DFT results

* NaPbIrH6 (P3m1, #156): DFT (LDA) effective mass of electrons 0.65 mₑ